Simulation summary

formula	space group	case	functional	remark	computed VBM–CBM gap [eV]	experimental value
ordered In₀.₇₅Ga₀.₂₅Te	No. 121	-	HSEsol	-	0.00	-
InBN₂	No. 25	-	HSE06@PBE	-	1.27	-
rutile manganous fluoride	No. 136	under biaxial strain of +3.6% in the (001) plane, other dimensions fixed	HSE03	not the ground state	3.69	unstrained MnF2 (rutile, P42/mnm): band gap = 9.0 eV
Ni-Pt compound NiPt	No. 166	using the IrPt cell parameters	LDA	-	0.00	unstrained Pt0.5Ni0.5 (alloy, disordered fcc, Fm-3m): band gap = 0 eV (a metal, no gap)